First-principles data

r²SCAN gives a random solid solution of AlGaN (63.3% Al) [P6$_{3}$mc, No. 186] an alloy mixing energy E$_{mix}$ of 4.1 meV per atom, an alloy interaction parameter of 0.035 eV per shared site, a calculated density of 4.37 g/cc and an excess volume relative to Vegard's law of 0.1 %.

r2SCAN+rVV10 gives a random solid solution of InGaAs (75.6% In) [F-43m, No. 216] an alloy mixing energy E$_{mix}$ of 12.3 meV per atom, an alloy interaction parameter of 0.133 eV per shared site, a calculated density of 5.57 g/cc and an excess volume relative to Vegard's law of -0.1 %.

r²SCAN gives a random solid solution of Hf$_{2}$Ge$_{0.25}$Si$_{0.75}$ [I4/mcm, No. 140] an alloy mixing energy E$_{mix}$ of 0.7 meV per atom, an alloy interaction parameter of 0.010 eV per shared site, a calculated density of 11.73 g/cc and an excess volume relative to Vegard's law of 0.0 %.

r²SCAN gives a random solid solution of (Nb$_{0.9375}$Bi$_{0.0625}$)$_{2}$O$_{5}$ [C2/c, No. 15] an alloy mixing energy E$_{mix}$ of 2.1 meV per atom, an alloy interaction parameter of 0.124 eV per shared site, a calculated density of 5.47 g/cc and an excess volume relative to Vegard's law of -0.1 %.

r²SCAN predicts that a random solid solution of Ba$_{0.5}$Ca$_{0.5}$Al$_{4}$ [I4/mmm, No. 139] has an alloy mixing energy E$_{mix}$ of 6.8 meV per atom, an alloy interaction parameter of 0.137 eV per shared site, a calculated density of 2.93 g/cc and an excess volume relative to Vegard's law of 0.0 %.

r2SCAN+U gives a random solid solution of Gd$_{0.5}$Y$_{0.5}$VO$_{3}$ [Pnma, No. 62] an alloy mixing energy E$_{mix}$ of 0.8 meV per atom, an alloy interaction parameter of 0.015 eV per shared site, a net spin magnetic moment per atom of 0.30 μ_B/atom, a calculated density of 6.46 g/cc and an excess volume relative to Vegard's law of 0.0 %.

r2SCAN+U predicts that a random alloy of Sr2V0.75Ru0.25O4 [I4/mmm] (remark: One of its two starts of the spins gave no result, and may have been far lower, so its energies are only upper limits) has an alloy mixing energy E$_{mix}$ of -3.7 meV per atom, an alloy interaction parameter of -0.140 eV per shared site, a net spin magnetic moment per atom of 0.00 μ_B/atom, a calculated density of 5.35 g/cc and an excess volume relative to Vegard's law of -0.2 %.

r2SCAN+U predicts that a random solid solution of V$_{0.5}$Ge$_{0.5}$O$_{2}$ [P4$_{2}$/mnm, No. 136] has an alloy mixing energy E$_{mix}$ of -3.7 meV per atom, an alloy interaction parameter of -0.044 eV per shared site, a net spin magnetic moment per atom of 0.17 μ_B/atom, a calculated density of 5.43 g/cc and an excess volume relative to Vegard's law of -0.2 %.

r²SCAN predicts that a random solid solution of Zr$_{3}$Si$_{0.75}$As$_{0.25}$ [P4$_{2}$/n, No. 86] has an alloy mixing energy E$_{mix}$ of -4.0 meV per atom, an alloy interaction parameter of -0.085 eV per shared site, a calculated density of 6.29 g/cc and an excess volume relative to Vegard's law of 0.0 %.

r2SCAN+rVV10 predicts that a random solid solution of Sb$_{2}$S$_{1.125}$Se$_{1.875}$ [Pnma, No. 62] has an alloy mixing energy E$_{mix}$ of 5.5 meV per atom, an alloy interaction parameter of 0.039 eV per shared site, a calculated density of 5.30 g/cc and an excess volume relative to Vegard's law of 0.6 %.

r²SCAN gives a random solid solution of YMo$_{0.25}$Mn$_{0.75}$B$_{4}$ [Pbam, No. 55] an alloy mixing energy E$_{mix}$ of 17.8 meV per atom, an alloy interaction parameter of 0.569 eV per shared site, a calculated density of 5.49 g/cc and an excess volume relative to Vegard's law of 0.2 %.

r2SCAN+rVV10 predicts that a random solid solution of CdGe(As$_{0.25}$P$_{0.75}$)$_{2}$ [I-42d, No. 122] has an alloy mixing energy E$_{mix}$ of 3.3 meV per atom, an alloy interaction parameter of 0.035 eV per shared site, a calculated density of 4.89 g/cc and an excess volume relative to Vegard's law of -0.1 %.

r2SCAN+U gives a random solid solution of Sr$_{2}$V$_{0.25}$Rh$_{0.75}$O$_{4}$ [I4/mmm, No. 139] an alloy mixing energy E$_{mix}$ of -27.8 meV per atom, an alloy interaction parameter of -1.038 eV per shared site, a calculated density of 5.77 g/cc and an excess volume relative to Vegard's law of -0.4 %.

r²SCAN predicts that a random solid solution of Cu$_{3}$Sb$_{0.75}$Fe$_{0.25}$S$_{4}$ [I-42m, No. 121] has an alloy mixing energy E$_{mix}$ of -1.0 meV per atom, an alloy interaction parameter of -0.042 eV per shared site, a net spin magnetic moment per atom of 0.10 μ_B/atom, a calculated density of 4.66 g/cc and an excess volume relative to Vegard's law of -0.1 %.

r²SCAN predicts that a random solid solution of (In$_{0.25}$Lu$_{0.75}$)$_{2}$O$_{3}$ [Ia-3, No. 206] has an alloy mixing energy E$_{mix}$ of 18.4 meV per atom, an alloy interaction parameter of 0.245 eV per shared site, a calculated density of 8.90 g/cc and an excess volume relative to Vegard's law of 0.2 %.

r2SCAN+U predicts that a random alloy of LaTi0.75Sc0.25O3 [Pnma] has an alloy mixing energy E$_{mix}$ of 2.6 meV per atom, an alloy interaction parameter of 0.070 eV per shared site, a net spin magnetic moment per atom of 0.00 μ_B/atom, a calculated density of 6.08 g/cc and an excess volume relative to Vegard's law of 0.0 %.

r²SCAN gives a random solid solution of Nb$_{0.5}$Ti$_{0.5}$C [Fm-3m, No. 225] an alloy mixing energy E$_{mix}$ of -30.4 meV per atom, an alloy interaction parameter of -0.243 eV per shared site, a calculated density of 6.38 g/cc and an excess volume relative to Vegard's law of 0.3 %.

r²SCAN gives a random solid solution of ZnSeS (74.5% S) [F-43m, No. 216] an alloy mixing energy E$_{mix}$ of 6.3 meV per atom, an alloy interaction parameter of 0.066 eV per shared site, a calculated density of 4.47 g/cc and an excess volume relative to Vegard's law of -0.1 %.

r²SCAN gives a random solid solution of CaZn$_{1.2}$Pt$_{3.8}$ [P6/mmm, No. 191] an alloy mixing energy E$_{mix}$ of -182.6 meV per atom, an alloy interaction parameter of -1.201 eV per shared site, a calculated density of 13.35 g/cc and an excess volume relative to Vegard's law of -0.2 %.

r2SCAN+rVV10 gives a random solid solution of GeTeSe (24.4% Se) [R3m, No. 160] an alloy mixing energy E$_{mix}$ of 8.3 meV per atom, an alloy interaction parameter of 0.090 eV per shared site, a calculated density of 5.95 g/cc and an excess volume relative to Vegard's law of 0.7 %.

r²SCAN predicts that a random solid solution of La$_{2}$Sn$_{1.5}$Zr$_{0.5}$O$_{7}$ [Fd-3m, No. 227] has an alloy mixing energy E$_{mix}$ of 1.4 meV per atom, an alloy interaction parameter of 0.040 eV per shared site, a calculated density of 6.56 g/cc and an excess volume relative to Vegard's law of 0.0 %.

r²SCAN predicts that a random solid solution of Cu$_{2}$CdSiSe$_{3}$S [Pmn2$_{1}$, No. 31] has an alloy mixing energy E$_{mix}$ of 4.6 meV per atom, an alloy interaction parameter of 0.049 eV per shared site, a calculated density of 5.17 g/cc and an excess volume relative to Vegard's law of -0.1 %.

r²SCAN gives a random solid solution of SrAg$_{0.75}$Cu$_{0.25}$As [P6$_{3}$/mmc, No. 194] an alloy mixing energy E$_{mix}$ of 4.3 meV per atom, an alloy interaction parameter of 0.069 eV per shared site, a calculated density of 5.91 g/cc and an excess volume relative to Vegard's law of 0.2 %.

r²SCAN gives a random solid solution of (Nb$_{0.75}$Sb$_{0.25}$)$_{2}$O$_{5}$ [C2/c, No. 15] an alloy mixing energy E$_{mix}$ of -6.9 meV per atom, an alloy interaction parameter of -0.129 eV per shared site, a calculated density of 5.57 g/cc and an excess volume relative to Vegard's law of -0.1 %.